## threefold-coordinated Si atom bonded to two N and one O, close to the Si2N2O/Si(001) interface, 3.4 Å into the amorphous Si2N2O from interface 2, total charge 0, reaction: Si-F + H2O → Si-OH + HF
hybrid DFT (HSE06) results
remark: one path at one site in one model; the end differs between HSE06 and r2SCAN; not checked against measurements
E_final − [E(isolated neutral passivated site) + E(H2O, gas)]: 0.73 eV

## silicon dangling bond with three carbon back bonds near the interface between SiO2 and the polar surfaces of 4H-SiC, 0.8 Å into the 4H-SiC from interface 1, the Si face, (0001), of 4H-SiC against SiO2, total charge 0, reaction: Si-Cl + H2O → Si-OH + HCl
DFT (r2SCAN) results
remark: one path at one site in one model; an end point may not be fully relaxed; the path dips below its end; not checked against measurements
E_final − [E(isolated neutral passivated site) + E(H2O, gas)]: -0.32 eV

## near-interface Si dangling bond backed by three O, SiO2 on Si0.75Ge0.25(001) strained to Si, 3.6 Å into the amorphous SiO2 from interface 2, total charge 0, reaction: Si-F + H2O → Si-OH + HF
r²SCAN+rVV10 results
remark: one path at one site in one model; the products have a lower arrangement; not checked against measurements
E_final − [E(isolated neutral passivated site) + E(H2O, gas)]: 0.16 eV

## Si dangling-bond defect backed by Ge, O and Si, one each, near the interface of HfO2/SiO2 on Si0.75Ge0.25(001) strained to Si, 0.6 Å into the Si0.75Ge0.25 from interface 1, the upper (001) face of Si0.75Ge0.25 against SiO2, total charge 0, reaction: Si-F + H2O → Si-OH + HF
HISS results
remark: one path at one site in one model; not checked against measurements
E_final − [E(isolated neutral passivated site) + E(H2O, gas)]: 0.37 eV

## As DB [one Al, one Ga, one In back-bonded] near the Al2O3/As-terminated In0.5Ga0.5As(001) interface, 1.0 Å into the In0.5Ga0.5As from interface 2, the lower As-terminated (001) face of In0.5Ga0.5As against Al2O3, total charge 0, reaction: As-H + H2O → As-OH + H2
r²SCAN+rVV10 results
remark: one path at one site in one model; an end point may not be fully relaxed; the end is hardly a minimum; not checked against measurements
E_final − [E(isolated neutral passivated site) + E(H2O, gas)]: 0.70 eV

## unsaturated bond on a Ge atom bonded to three O atoms, close to the interface of GeO2 on Ge(001), 3.7 Å into the amorphous GeO2 from interface 2, total charge 0, reaction: Ge-H + H2O → Ge-OH + H2
RPBE results
remark: one path at one site in one model; the products have a lower arrangement; not checked against measurements
E_final − [E(isolated neutral passivated site) + E(H2O, gas)]: 0.72 eV

## Si dangling bond (three O back bonds) near the SiO2/Si(001) interface (model 2), 2.6 Å into the amorphous SiO2 from interface 1, total charge 0, reaction: Si-H + H2O → Si-OH + H2
RPBE results
remark: one path at one site in one model; the products have a lower arrangement; not checked against measurements
E_final − [E(isolated neutral passivated site) + E(H2O, gas)]: -0.31 eV

## Si dangling bond with two Si and one O back bonds near the interface of Si(001) with a HfO2/SiO2 stack, 0.6 Å into the Si from interface 1, the upper (001) face of Si against SiO2, total charge 0, reaction: Si-H + H2O → Si-OH + H2
HISS results
remark: one path at one site in one model; the products have a lower arrangement; not checked against measurements
E_final − [E(isolated neutral passivated site) + E(H2O, gas)]: 0.33 eV